First-principles data

When Ge incorporated on the Si sublattice (site 1 of 2) in beta-Pt2Si (11.1% Ge doping) is calculated with BEEF-vdW, the density of states within about 0.4 eV of the Fermi energy is 0.192 states/eV per atom.
When Te incorporated on the Br sublattice in tetragonal Cs2GeCl5Br (I4mm, tetragonal) (1/4 substitution) is calculated with r²SCAN, the unit-cell parameter a is 7.536 Å, the length of lattice vector c is 10.12 Å, the ⟨d_NN⟩ at the dopant site is 2.635 Å and the ΔV/V (per-atom volumes) is 1.150 %.
When monoclinic CdVTaBr6 (Cm, monoclinic) is calculated with r²SCAN+D3(BJ), the ρ is 5.994 g cm⁻³, the mean nearest-neighbour distance is 2.656 Å, the unit-cell parameter a is 14.53 Å, the length of lattice vector b is 3.644 Å, the length of lattice vector c is 9.080 Å and the conventional unit cell angle β is 108.3 degrees.
We ran HSE06 on a tetragonal Rh2LaP2(100) slab (P4/nmm, tetragonal) (8.3-Å-thick slab) (remark: doubtful: it includes the strain energy of another functional's geometry) and found that its E_surf is 1.11 J m⁻².
When rhombohedral Nb3ZrC3 (R3m, rhombohedral) is calculated with vdW-DF-C09, the density of states within about 0.4 eV of the Fermi energy is 0.557 states/eV per atom.
We ran rev-vdW-DF2 on an isolated sheet of rhombohedral BiSbSeTe2 (R-3m, rhombohedral) (3-layer stack) and found that its calculated E_gap is 0.32 eV.
When an orthorhombic SnGaZnSb3(100) slab (Imm2, orthorhombic) (8.8-Å-thick slab) is calculated with r²SCAN, the density of states within about 0.2 eV of the Fermi energy is 0.231 states/eV per atom.
We ran r²SCAN+D3(BJ)-ATM+SOC on orthorhombic Ti2HfN2 (Immm, orthorhombic) and found that its calculated E_gap is 0.00 eV.